First-principles data

Within HSE06, Mg replacing Al (Mg_Al) in corundum (Al2O3) (remark: a lower state may be missing; not checked against measurements) is found to have an E_ZPL (electron capture, initial charge 0) of 7.41 eV, an E_rel (e⁻ capture at q = 0) of 1.39 eV, a mean energy of the phonons coupled to electron capture by a center of charge 0 of 76 meV, a lower bound to the Huang-Rhys S factor for electron capture at a centre in charge state 0 of 18.4, a classical electron capture barrier for charge state 0 of 6.53 eV and an emission peak energy for radiative electron capture in charge state 0 of 6.02 eV. cleavage of hydrogen from surface-bound N(CH3)3, with CH3N(CH2)CH3 and H both staying adsorbed, on θ-CuAl2(001) terminated by aluminum was studied in harmonic transition-state theory on rev-vdW-DF2 (remark: this method missed its lab check on barriers), where its 200 °C forward rate constant, log10(k/s⁻¹) equals -1.1, its 300 °C forward rate constant, log10(k/s⁻¹) equals 1.3, its 400 °C forward rate constant, log10(k/s⁻¹) equals 3.0, its log₁₀(k_−1/s⁻¹), reverse step, per site with θ = 1 for each reacting adsorbate, T = 300 °C equals 2.3 and its log10 of the fraction of gas-phase collisions with the surface that lead to reaction at 300 °C equals -7.6. Within r2SCAN, a Ga vacancy defect (Vac_Ga) in cubic GaP (most stable geometry for each charge state) (remark: not checked against measurements) is found to have a (-/2-) level relative to the valence band maximum of 0.63 eV, a pressure dependence of the (-1/-2) level above E_V, d(E_T − E_V)/dP of -9 meV/GPa and a pressure coefficient of E_C − ε(-1/-2) of -11 meV/GPa. A C atom (in C6H18N3Ti; bonded to 3 H and N; one of 6 alike) of the adsorbed product of the step Si-H* + Ti(NMe2)4 → Si-Ti(NMe2)3* + HNMe2 on Si(100)-(2×1), with one H on each dimer atom (coverage 0.85 per nm²) was studied in PBEsol ΔSCF on r²SCAN+rVV10 geometries (remark: not checked against measurements; the product may have lower forms), where its C 1s photoemission binding-energy shift ΔE_b from the C site bonded to 3 H and N in an isolated TDMAT molecule equals 0.04 eV.